| formula | space group | system | functional | remark | result | expt. |
|---|---|---|---|---|---|---|
| NaGa3N3H | P3m1 | temperature: 300 | Boltzmann equation in r2SCAN | - | mean lattice thermal conductivity at 300 K by the Boltzmann equation in r2SCAN 30.98 W/(m K); lattice thermal conductivity in r2SCAN at 300 K in the worst direction 2.82 W/(m K); ratio of the lattice thermal conductivity in r2SCAN at 300 K in the best direction to that in the worst 16.0; mean width of the phonons, as a share of their frequency, in r2SCAN at 300 K 0.6 %; share of the lattice thermal conductivity that is tunnelling between modes at 300 K by the Boltzmann equation in r2SCAN 0.53 % | - |
| MgCdZn2P4 | P2_1 | - | DFT-r2SCAN | - | density 4.29 g/cm³; energy above competing phases 102 meV/atom; cohesive energy 2.70 eV/atom | - |
| La2CuThO6 | P4/mmm | temperature: 300 | DFT-r2SCAN | without scattering by spins | lattice thermal conductivity in its best direction at 300 K by the Boltzmann equation in r2SCAN 8.41 W/(m K); mean lattice thermal conductivity with one isotope of each element at 300 K by the Boltzmann equation in r2SCAN 7.08 W/(m K); lattice thermal conductivity along a at 300 K by the Boltzmann equation in r2SCAN 8.41 W/(m K); lattice thermal conductivity along b at 300 K by the Boltzmann equation in r2SCAN 8.41 W/(m K); lattice thermal conductivity along c at 300 K by the Boltzmann equation in r2SCAN 4.35 W/(m K) | - |
| CoS (cobaltous sulfide) | F-43m | temperature: 300 | DFT-r2SCAN | - | share of the heat-carrying phonons' scattering that is by four-phonon collisions at 300 K by the Boltzmann equation in r2SCAN 19.0 %; free path beyond which half of the heat is carried at 300 K by the Boltzmann equation in r2SCAN 385.6 nm | - |
| α-copper(I) gallium oxide | - | temperature: 300 | Boltzmann equation in r2SCAN+U | - | mean lattice thermal conductivity in r2SCAN+U at 300 K 29.9 W/(m K); lattice thermal conductivity in its worst direction at 300 K by the Boltzmann equation in r2SCAN+U 23.94 W/(m K); ratio of the best direction's lattice thermal conductivity to the worst's at 300 K by the Boltzmann equation in r2SCAN+U 1.75; mean width of the phonons, as a share of their frequency, at 300 K by the Boltzmann equation in r2SCAN+U 1.94 %; share of the lattice thermal conductivity that is tunnelling between modes at 300 K by the Boltzmann equation in r2SCAN+U 0.51 % | - |
| TlP | P212121 | (103) surface | DFT-r2SCAN | - | surface energy 0.15 J/m² | - |
| FeMoO3 | R3c | - | r2SCAN+U | - | shear modulus 74 GPa; Young's modulus 199 GPa | - |
| MgCr2O4 (magnesium chromite) | Fd-3m | temperature: 300 | r2SCAN+U | without scattering by spins | lattice thermal conductivity in its best direction at 300 K by the Boltzmann equation in r2SCAN+U 58.14 W/(m K); mean lattice thermal conductivity with one isotope of each element at 300 K by the Boltzmann equation in r2SCAN+U 59.58 W/(m K); lattice thermal conductivity along a at 300 K by the Boltzmann equation in r2SCAN+U 58.14 W/(m K); lattice thermal conductivity along b at 300 K by the Boltzmann equation in r2SCAN+U 58.14 W/(m K); lattice thermal conductivity along c at 300 K by the Boltzmann equation in r2SCAN+U 58.14 W/(m K) | - |
| Na4In3AlTe8 | P-42m | - | r2SCAN+rVV10 | - | density 5.08 g/cm³; energy above competing phases 3 meV/atom; cohesive energy 3.01 eV/atom | - |
| CaYFeO4 | Cmc2_1 | (001) surface plane | r2SCAN+U | - | surface energy 1.07 J/m² | - |
| LiHg2 | P6_222 | - | DFT-r2SCAN | - | formation energy -0.25 eV per atom | LiHg2 (phase not stated): formation enthalpy -104.4 kJ/mol |
| MgCo2O4 | Fd-3m | (210) surface, no spin | DFT-r2SCAN | may be polar | surface energy 2.49 J/m² | - |
| TiNiPd2 | P4/mmm | - | DFT-r2SCAN | - | root-mean-square Fermi velocity 3.77 10⁵ m/s; plasma frequency along a 2.66 eV; plasma frequency along b 2.66 eV; plasma frequency along c 2.59 eV | - |
| Si20BC18N | Pmm2 | (051) surface plane | DFT-r2SCAN | may be polar | surface energy 3.61 J/m² | - |
| BaSrPbSi3O9 | P-1 | - | DFT-r2SCAN | - | bulk modulus 60 GPa | - |
| Zn4SeS3 | I-42m | temperature: 300 | Boltzmann equation in r2SCAN | - | mean lattice thermal conductivity at 300 K by the Boltzmann equation in r2SCAN 22.68 W/(m K); lattice thermal conductivity in r2SCAN at 300 K in the worst direction 22.2 W/(m K); ratio of the best direction's lattice thermal conductivity to the worst's at 300 K by the Boltzmann equation in r2SCAN 1.07; mean width of the phonons, as a share of their frequency, at 300 K by the Boltzmann equation in r2SCAN 1.50 %; share of the lattice thermal conductivity that is tunnelling between modes at 300 K by the Boltzmann equation in r2SCAN 1.00 % | - |